DFT (r2SCAN) gives cubic SrTiO$_{3}$ (Pm-3m) doped with Nb on 12.5% of the Ti sites (2.1×10²¹ cm⁻³) (periodic dopants in charge state q = 0, undoped lattice parameters from r2SCAN, w/o SOC) (remark: not checked against measurements; forms that distort the whole host were lower) a mean energy of the Nb d level in the conduction band (above the valence band edge) of 4.96 eV, a bottom of the Nb d level in the conduction band (above the valence band edge) of 4.71 eV, a top of the Nb d level in the conduction band (above the valence band edge) of 5.27 eV, a filling of the Nb d level in the conduction band of 0.0 % and a share on Nb of the Nb d level in the conduction band of 31 %.